DFT results

DFT-r2SCAN predicts that Pca21-phase ZrO₂ doped with 12.5% La and 6.25% Ce (cation-site basis) and containing 3.12% compensating O vacancies (O-site basis) (relaxed lattice parameters and positions (zero stress), one Zr₂₆La₄Ce₂O₆₂ SQS, no configurational averaging) (remark: not checked against measurements; the polar phase is strongly distorted) has a lattice constant a of 5.313 Å, a lattice constant b of 5.197 Å and a lattice constant c of 5.201 Å.
DFT-r2SCAN gives the fluorite NiSi₂(111)/NiSi₂(111) interface (Si termination on both sides) with 8 × 10¹⁴ C atoms/cm² (lower layer first, close-packed directions parallel, aligned electrodes) (remark: this method missed its lab check; an idealized interface; a lower structure may exist) a work of separation (at the weakest cut) of 2.04 J/m².
rev-vdW-DF2 gives N adatom layer on NiSi(111) terminated by both Ni and Si atoms (surface cell area 1.16 nm²) (remark: not checked against measurements; the surface itself rearranges; at best metastable in rev-vdW-DF2; lies above a mixture of thinner and denser layers in rev-vdW-DF2; may be far too high, as forms that rebuild the surface were set aside) a mean formation energy per adsorbate (13.0 per nm², against N2(g)) of -0.47 eV.
r2SCAN+rVV10 predicts that the reaction Cl* + H* → HCl(g) (recombinative desorption) at the two atoms of one dimer (Ge-Cl and Ge-H) on otherwise bare Si₀.₅Ge₀.₅(001)-2×1 surface, biaxially strained by −2.0% to match the in-plane lattice of Si (2.36 nm² surface cell) (remark: one random arrangement of the alloy; the reference surface relaxed to a lower form) has a Cl-H distance at the transition state (a bond that the reaction forms) of 1.46 Å, a Ge-H distance at the transition state (a bond that the reaction breaks) of 1.99 Å, a Ge-Cl distance at the transition state (a bond that the reaction breaks) of 2.55 Å and a lower bound on the transition state's imaginary frequency of 248 cm-1.
LAK + Boltzmann transport with a constant mean free path gives cubic Sn₃Ca in No. 221 (geometry optimized at the r²SCAN level) (remark: the same calculation in r2SCAN missed its lab check; the lattice has imaginary phonons at 295 K in one or more functionals) an ordinary weak-field Hall coefficient at 295 K (negative if electron-like) of 2.88 ×10⁻¹⁰ m³/C.
DFT-r2SCAN predicts that B at the Σ3 symmetric tilt boundary with (111) boundary plane and [11̄0] tilt axis in fcc Rh (solute on the Rh site 3.0 Å away from the interface plane, boundary area of 0.75 nm² per solute atom) (remark: this method missed its lab check; the solute relaxes over 1 Å off that site) has a segregation energy from an interstitial site in bulk Rh (negative if bound) of 1.12 eV.
rev-vdW-DF2 predicts that the reaction AlF2I* → AlFI* + F* on Al-terminated Al3Ti(110) has a Al-F distance in the transition state (breaking bond) of 3.05 Å, a magnitude of the transition state's imaginary frequency (rigid slab) of 120 cm-1, a net Bader charge on the adsorbate in the transition state of -1.62 e and a zero-point correction to the forward barrier of -0.02 eV.
binary-encounter-Bethe (BEB) theory on Hartree-Fock orbitals with an ωB97M-V threshold gives gaseous Te(CF3) (name: (trifluoromethyl)tellurium) (remark: not checked against measurements) an electron-impact ionization rate coefficient (Maxwellian electrons, kT = 2 eV) of 3.1e-16 m³/s, an electron-impact ionization rate coefficient (Maxwellian electrons, kT = 3 eV) of 2.1e-15 m³/s, an electron-impact ionization rate coefficient (Maxwellian electrons, kT = 5 eV) of 1.2e-14 m³/s and an electron-impact ionization rate coefficient (Maxwellian electrons, kT = 10 eV) of 5.7e-14 m³/s.
LAK + Boltzmann transport with a constant mean free path gives orthorhombic NiTaP in No. 62 (r²SCAN geometry, b < a < c setting) (remark: the same calculation in r2SCAN missed its lab check) an apparent carrier density from the size of the mean Hall coefficient at 295 K of 0.405 ×10²² cm⁻³ and a Hall mobility at 295 K per nm of mean free path of 3.67 cm²/(V s).
rev-vdW-DF2 predicts that the reaction Ti(Cp)* → Ti* + (Cp)* on Si-terminated TiSi(210) (axes b < c < a) (remark: this method missed its lab check; DFT didn't follow the whole path) has an activation barrier from the adsorbed reactant of 1.90 eV.
r2SCAN+rVV10 predicts that Lu-doped polar orthorhombic ZrO₂ (Pca2₁) with Lu on 6.25% of cation sites and charge-compensating vacancies on 1.56% of O sites (film orientation (111), biaxial strain -2%, alloy model: one Zr₃₀Lu₂O₆₃ SQS, domain state: single, tensor axes: 1 = long axis, 3 = P direction from the fluorite reference) (remark: not checked against measurements) has an elastic constant C11 of 402 GPa, an elastic constant C22 of 389 GPa, an elastic constant C33 of 378 GPa, an elastic constant C23 of 134 GPa, an elastic constant C13 of 137 GPa and an elastic constant C12 of 176 GPa.
transition-state theory on rev-vdW-DF2//r2SCAN+rVV10 gives the reaction [C2H3O2]* + HfCpCl3 → Cl* + [C2H3O2]Hf(C5H5)Cl2 (HfCpCl3 = trichloro(cyclopentadienyl)hafnium) at a full inhibitor layer of acetic acid (bound by AcOH + OH* → C2H3O2* + H2O; 3.4 per nm²), less one molecule per cell, on amorphous SiO₂ with 4.1 OH/nm² (lateral cell area 1.45 nm², under 10 Pa of gas) (remark: not checked against measurements; an unconfirmed saddle; one patch of a glass that a learned potential made; the slab has a lower form; with estimated vibrations) a log10 of the net rate per site in s⁻¹, ignoring competing reactions (150 °C) of -5.0, a log10 of the net rate per site in s⁻¹, ignoring competing reactions (250 °C) of -4.2 and a log10 of the net rate per site in s⁻¹, ignoring competing reactions (350 °C) of -3.7.
rev-vdW-DF2 gives the surface reaction AlH₂Cl_ads → AlHCl_ads + H_ads on IrAl(110), Al/Ir termination (remark: this method missed its lab check) an energy of the transition state relative to the gas-phase reactant of -3.50 eV.
PBEsol (partly with r2SCAN force constants) + T-matrix and Boltzmann transport predicts that Nb on the Zn site in zinc monoxide (1×10²⁰ cm⁻³ of defects in the +3 charge state, neglecting phonon-carrier scattering) (remark: the same calculation in r2SCAN missed its lab check on dopants that give free carriers; the defect's scattering is probably a little low; the change in the bonds probably reaches beyond the atoms calculated; the longest shear waves are probably too slow) has a mean phonon-defect scattering rate from the force-constant change alone (0.5 THz) of 0.31 ns⁻¹ and a mean phonon-defect scattering rate from the force-constant change alone (1 THz) of 3.1 ns⁻¹.
ωB97M-V/C-PCM//B3LYP-D4 gives the aqueous Si(OSiH₃)₂(OCH₃)-OSiH₃ + HF reaction (Si–O cleavage, SiO₂ cluster model) (microsolvated by 3 extra waters, 1 mol/L etchant, associative route) (remark: this method missed its lab check) a Gibbs energy barrier at 25 °C (largest rise from the reactants or any minimum reached first) of 72.2 kJ/mol and a log10 of the Eyring rate per bond in s⁻¹ (25 °C, 1 mol/L of etchant) of 0.1.
r2SCAN+rVV10 gives single Na atom on unsupported 1H-phase MoSe₂ monolayer with one Mo atom removed (at its energetically most favourable site) a distance from the sheet's mid-plane of 0.00 Å, a Bader charge of Na of 0.81 e, a Hirshfeld moment of Na of 0.01 μB, a net spin moment of 1 μB, a shortest Na-Se distance of 2.71 Å and a shortest Na-Mo distance of 3.37 Å.
optB88-vdW//rev-vdW-DF2 predicts that the reaction Al(EtCp)Cl2* → Al(EtCp)Cl* + Cl* on Al-terminated RuAl(100) (remark: the same calculation in rev-vdW-DF2 missed its lab check; the saddle has no imaginary mode on a rigid slab; the top lies below the separated reactants or products) has an activation barrier from the adsorbed reactant of 0.35 eV and an energy of the transition state relative to the gas-phase reactant of -2.26 eV.
r2SCAN+rVV10 gives zinc blende AlN with Zn on 12.5% of the cation sites and Si on 12.5% of the cation sites (stress-free, one quasi-random Al36Zn6Si6N48 cell) (remark: not checked against measurements) an energy relative to the wurtzite phase of -12.8 meV per formula unit.
DFT-r2SCAN gives H at the asymmetric 82° grain boundary (-1 3 -2)/(-1 0 1) in C54 TiSi2 (lowest arrangement found, 4.97 solute atoms per nm², with a the shortest axis and c the longest) (remark: not checked against measurements) a segregation energy from its most stable site in bulk TiSi2 (negative if bound) (mean per solute atom) of -0.39 eV.
DFT-r2SCAN predicts that C14 Laves phase Na2Ba in P63/mmc (r2SCAN structure) (remark: a lower, magnetic state may exist) has a mean Fermi velocity of 3.75 ×10⁵ m/s.
RPBE//PBE0-D3(BJ) gives the gas-phase reaction SiI3OC(CH3)(CHC(CH3)(O)) → SiI2OC(CH3)(CHC(CH3)(O)) + I a reaction enthalpy at 298 K of 111.0 kJ/mol.
r2SCAN+rVV10 gives N2-for-Se substitution in a suspended 2H-MoSe2 monolayer (remark: the same atoms are lower as another defect; a lower bound, as the guest's own compounds aren't counted; not checked against measurements) a formation energy when neutral (Mo-rich, with N from N2 gas) of 1.88 eV and a formation energy when neutral (Se-rich, with N from N2 gas) of 2.91 eV.
rev-vdW-DF2 gives an ordered monolayer of the phosphonic acid C8H19O3P (R-PO(OH)2 → RPO3H* + ½ H2, R = octyl) on clean copper (100) surface (5.26 molecules/nm², 2 per cell) (remark: not checked against measurements; a proton has passed between the heads, so the equation gives their average form) a reaction energy per molecule (from the uncoated surface and the gas, negative if favourable) of -2.29 eV and a reaction energy per area (from the uncoated surface and the gas, negative if favourable) of -12.1 eV/nm².
ωB97X-D3(BJ) gives gaseous AlI⁻ (doublet, anion of: aluminium monoiodide) a zero-point energy of 0.015 eV and a harmonic wavenumber of 244 cm-1.
BEEF-vdW on rev-vdW-DF2 geometries predicts that an ordered monolayer of the alkyne C20H38 (Ge-H* + R-C≡CH → Ge-CH=CHR*, R = octadecyl) on H–Ge(100)-2×1 (two H per dimer, one on each Ge) (3.13 molecules/nm², 1 per cell) (remark: not checked against measurements) has a reaction energy per molecule (from the uncoated surface and the gas, negative if favourable) of -2.83 eV.
DLPNO-CCSD(T)/CBS//B3LYP-D4 plus ωB97M-V/SMD solvation with no outer waters predicts that the reaction [Pt(H₂O)₄]²⁺ + CH₂N₅⁻ ⇌ [Pt(CH₃N₅)(OH)(H₂O)₂]⁺ + H₂O in aqueous solution (ligand, in any protonation state: 5-aminotetrazolate) (remark: the same calculation in ωB97M-V/SMD missed its lab check; the method's mean absolute error on like measurements is 9.5 log units) has a log10 of the binding constant at 25 °C of 21.8.
PBEsol ΔSCF on r2SCAN+rVV10 geometries gives an O atom (bonded to C and Al, and to Al of the surface) of intact adsorbed AlMe2(OiPr) on clean NiAl(110) (coverage 1.08 × 10¹⁴ cm⁻²) (remark: not checked against measurements) a core-level O 1s binding-energy shift (relative to O bonded to C and Al in gaseous AlMe2(OiPr), after adding the adsorbate-free surface's work function) of -0.44 eV.
B2GP-PLYP-D3(BJ)//ωB97X-D3(BJ) predicts that the gas-phase dissociation SnMe3(OMe) → SnMe2(OMe) + CH3 (remark: not checked against measurements) has a bond dissociation energy at 0 K of 2.87 eV.
HSE06 ΔSCF on r2SCAN+rVV10 geometries predicts that a C atom (bonded to 3 H and C; one of 3 alike) of gaseous triethylgallium (GaEt3) (isolated molecule) (remark: its lab check passed, but lacked some of these elements) has a core-level C 1s binding energy (from the vacuum level, calibrated to one measured line) of 290.33 eV and a core-level C 1s binding-energy shift (relative to C bonded to 4 H in gaseous CH4) of -0.51 eV.
optB88-vdW//rev-vdW-DF2 gives an adlayer of atomic Cl on Mo(111) (1.2 nm² cell) (remark: the surface itself rearranges) a mean formation energy per adsorbate (11.6 per nm², against Cl2(g)) of -2.36 eV, a mean formation energy per adsorbate (12.5 per nm², against Cl2(g)) of -2.23 eV, a mean formation energy per adsorbate (13.3 per nm², against Cl2(g)) of -2.07 eV and a mean formation energy per adsorbate (15.0 per nm², against Cl2(g)) of -1.81 eV.
scalar-relativistic CCSD(T) gives an isolated neutral I–Ta atom pair (most stable electronic state found, E = 0 for the dissociated atoms) (remark: not checked against measurements) an interaction energy (0.6 Å apart) of 2252.3 eV, an interaction energy (0.7 Å apart) of 1287.8 eV, an interaction energy (0.8 Å apart) of 762.0 eV, an interaction energy (0.9 Å apart) of 472.1 eV and an interaction energy (1 Å apart) of 303.5 eV.
RPBE on rescaled r2SCAN geometries predicts that a freestanding [111]-oriented nanowire, 1.19 nm in diameter, of cubic wolfram in No. 229 (19 atoms per unit cell, T = 300 K, transport along the wire axis) (remark: not checked against measurements) has a ballistic conductance (Fermi level shifted by -0.2 eV) of 16.9 G₀, a ballistic conductance (Fermi level shifted by -0.1 eV) of 16.5 G₀, a ballistic conductance (Fermi level shifted by +0.1 eV) of 16.3 G₀ and a ballistic conductance (Fermi level shifted by +0.2 eV) of 14.4 G₀.